DFT results

- InAl3As4 (space group P-43m), interstitial H, an ordered alloy: HSE06 hybrid DFT shortest H–As bond length, q = +1 1.52 angstrom, shortest H–Al bond length, q = -1 1.84 angstrom